DFT results

Within RPA@r2SCAN, NbAlCo2 (space group Amm2) (remark: doubtful: it includes the strain energy of another functional's geometry) is found to have a formation energy from the elements of -0.2 eV per atom.
Within HSE06, BaAg$_2$ZnSi (space group Imm2, #44) is found to have a D(E) averaged from about 0.2 eV below to about 0.2 eV above E$_F$ of 0.275 states/eV per atom.
Within r2SCAN+D3(BJ), YBr3 (space group R-3) is found to have an elastic stiffness constant C$_{13}$ of 3.35 GPa, an elastic stiffness constant C$_{33}$ of 17.75 GPa, an elastic stiffness constant C$_{44}$ of 4.36 GPa and a ν (Hill average) of 0.273.
iodine pentafluoride (space group Cmc2$_1$, #36) (under 3 GPa) was studied in HSE06+D3, where its calculated band gap equals 6.2 eV.